Task: estimate the r²SCAN result for an O atom (bonded to 2 In and 2 Zn; 2.56 Å from the defect) at an O vacancy holding two H (charge 0; as two H on metals; the missing O was bonded to 2 In and 1 Ga; nearest metals Ga at 1.7 Å, In at 2.0 Å, In at 2.4 Å, Ga at 3.3 Å and Zn at 3.8 Å) in amorphous InGaZnO4 of low density (4.75 g/cm³) (remark: not checked against measurements; a learned potential made the glass; with the core hole its sign may differ).
Answer: initial-state O 1s binding-energy shift (relative to its element's mean in the defect-free film) 0.17 eV and initial-state O 1s binding-energy shift (relative to the same atom without the defect) 0.47 eV

Q: What does optB88-vdW//rev-vdW-DF2 give for the reaction P2* → 2 P* on Si-terminated NbSi₂(101̄2) (remark: the same calculation in rev-vdW-DF2 missed its lab check; the surface itself rearranges)?
A: The activation barrier from the adsorbed reactant is 0.73 eV.

Q: What does rev-vdW-DF2//r2SCAN+rVV10 give for the reaction Hf(MeCp)2Me2 → C14H19Hf* + H* (by C-H scission; Hf(MeCp)2Me2 = dimethylbis(methylcyclopentadienyl)hafnium) at a full inhibitor layer of aniline (bound by aniline → C6H6N* + ½ H2; 2.0 per nm²), less one molecule per cell, on clean W(110) (surface cell area 1.48 nm²) (remark: not checked against measurements; an unconfirmed saddle)?
A: The transition-state energy (relative to the separated reactants) is -0.71 eV, the activation barrier (from the adsorbed state) is 0.26 eV and the shift of the transition-state energy by the inhibitor (inhibited less uninhibited surface, each at its best site) is 1.35 eV.

Task: estimate the r2SCAN+rVV10//rev-vdW-DF2 result for the reaction Al(dmap)(CH3)2* → Al(CH3)2* + dmap* on Al/Ni-terminated NiAl(110) (dmap: 1-dimethylamino-2-propoxide) (remark: this method puts whole depositions too far uphill).
Answer: reaction energy (each species adsorbed separately) 0.33 eV